| formula | space group | theory | density of states N(E) averaged over approximately E$_{F}$ ± 0.2 eV [states/eV per atom] |
|---|---|---|---|
| tetragonal Ir$_{4}$Pt$_{5}$ | I4/mmm | rVV10 | 1.422 |